First-principles data

tetragonal CoCuTa2 (I4/mmm) / r²SCAN / ρ: 13.97 g/cc / ⟨dNN⟩: 2.575 Å / lattice parameter a: 3.844 Å / lattice parameter c: 15.59 Å / mean first-shell distance at the Ta site: 2.774 Å
In4N2PAs (Pm) / r²SCAN / ρ: 5.984 g/cc / ⟨dNN⟩: 2.273 Å
tetragonal IrMgSc2 (P4/mmm) / r²SCAN / ρ: 6.220 g/cc / ⟨dNN⟩: 2.865 Å / lattice parameter a: 3.138 Å / lattice parameter c: 8.307 Å / average Ir-site bond length (8 nearest neighbors): 2.774 Å
Mg3Cd2ZnO6 (P3m1) / GGA-PBEsol / ρ: 4.787 g/cc / ⟨dNN⟩: 2.015 Å / lattice parameter a: 3.354 Å / lattice parameter c: 16.35 Å / average O-site bond length (4 nearest neighbors): 2.055 Å
Al6N3PAs2 (P3m1) / r²SCAN / ρ: 3.417 g/cc / ⟨dNN⟩: 2.052 Å / lattice parameter a: 3.525 Å / lattice parameter c: 34.76 Å
trigonal Mo2PtS6 (P-3m1) / r²SCAN+rVV10 / ρ: 5.788 g/cc / ⟨dNN⟩: 2.410 Å / lattice parameter a: 3.353 Å / lattice parameter c: 17.07 Å / average Mo-site bond length (6 nearest neighbors): 2.437 Å
hexagonal As4MgNi6 (P-6m2) / GGA-PBEsol / ρ: 7.753 g/cc / ⟨dNN⟩: 2.380 Å / lattice parameter a: 6.851 Å / lattice parameter c: 3.563 Å / mean first-shell distance at the Ni site: 2.528 Å
monoclinic Ag4Ge2HgTe7 (Cc) / r²SCAN / ρ: 6.249 g/cc / ⟨dNN⟩: 2.660 Å / lattice parameter a: 19.81 Å / lattice constant b: 7.699 Å / lattice parameter c: 11.66 Å / ∠(a, c) of the conventional cell: 92.92 degrees
In3GaNAs3 (R3m) / r²SCAN / ρ: 5.612 g/cc / ⟨dNN⟩: 2.432 Å / lattice parameter a: 4.078 Å / lattice parameter c: 40.25 Å / average Ga-site bond length (4 nearest neighbors): 2.408 Å
bcc gold / r²SCAN / ρ: 18.59 g/cc / lattice parameter a: 3.277 Å [measured: Au (fc cubic, Fm-3m): density = 19.3 g/cm³ (293 K)]
triclinic C18H12N2Se2 (P-1) / rVV10 / ρ: 1.910 g/cc / ⟨dNN⟩: 1.200 Å / lattice parameter a: 3.660 Å / lattice constant b: 7.931 Å / lattice parameter c: 12.81 Å / mean first-shell distance at the Se site: 1.851 Å
trigonal Hg5MgS3Se3 (P3m1) / r²SCAN / ρ: 6.891 g/cc / ⟨dNN⟩: 2.577 Å / lattice parameter a: 4.262 Å / lattice parameter c: 20.84 Å / average Mg-site bond length (4 nearest neighbors): 2.548 Å